First-principles data

Task: estimate the B3LYP-D4/C-PCM result for the third intermediate in the aqueous cleavage of the Si-N bond of Si(OH)-NH at a corner of the cage Si4(NH)6, whose other corners bear H (a cluster model of silicon nitride) by water (helped by H3PO4) (3 further explicit waters, etchant at 1 mol/L, associative path; at this point: adduct).
Answer: Si-N distance (bond to the leaving group) 2.000 Å

Task: estimate the B3LYP-D4/C-PCM result for the first intermediate on the aqueous Si–N cleavage pathway for H2SO4-assisted water attack on the silicon nitride cluster Si(NH2)3-NHSiH3 (3 further explicit waters, etchant at 1 mol/L, its parts already together, associative path; at this point: adduct).
Answer: Si-N distance (bond to the leaving group) 1.716 Å, Si-O distance (new bond) 1.848 Å and angle between the new bond and the bond to the leaving group 92 degrees

Task: estimate the B3LYP-D4/C-PCM result for the sixth transition state in the aqueous cleavage of the Si-N bond of SiH(NH2)2-NHSiH3 (a cluster model of hydrogen-rich nitride or polysilazane) by acid hydrolysis with H3O⁺ (3 further explicit waters, etchant at 1 mol/L, associative path; at this point: Si-N breaks).
Answer: Si-N distance (bond to the leaving group) 2.687 Å and magnitude of the imaginary frequency 68 cm-1

Q: What does ωB97X-D3(BJ) give for the product-side complex on the gas-phase silylation pathway from SiH3N(CH3)2 + SiHCl3 to SiH3SiCl3 + HN(CH3)2 (spin-zero state)?
A: The Si-N distance (bond that the reaction breaks) is 2.90 Å, the Si-N Mayer bond order (bond that the reaction breaks) is 0.05, the H-Si distance (bond that the reaction breaks) is 2.93 Å, the H-Si Mayer bond order (bond that the reaction breaks) is 0.00, the Si-Si distance (bond that the reaction forms) is 2.31 Å and the Si-Si Mayer bond order (bond that the reaction forms) is 0.92.